[HSE06 ΔSCF on r2SCAN geometries] gallium mononitride, calcium-for-gallium substitution complexed with an interstitial beryllium atom, charge +1, atom: Be with 3 N at 1.59 to 1.67 Å and 5 Ga at 2.21 to 2.53 Å, part of the defect (remark: such values missed their lab check, which had only other elements): core-level Be 1s binding-energy shift (relative to Be on Ga's site at charge -1) = 1.95 eV
[HSE06 ΔSCF on r2SCAN geometries] wurtzite beryllium monoxide (P6_3mc, #186), boron-for-beryllium substitution complexed with an oxygen vacancy, charge +1, atom: Be with 3 O at 1.61 to 1.63 Å, 1.7 Å from the defect (remark: such values missed their lab check, which had only other elements): core-level Be 1s binding-energy shift (relative to the perfect crystal) = 0.52 eV
[r2SCAN ΔSCF] indium monophosphide, beryllium-for-indium substitution complexed with an interstitial hydrogen atom, charge 0, atom: Be with 3 P at 2.15 Å, part of the defect (remark: such values missed their lab check, which had only other elements; one k-point can split like atoms by about 0.3 eV): core-level Be 1s binding-energy shift (relative to Be on In's site at charge -1) = 0.65 eV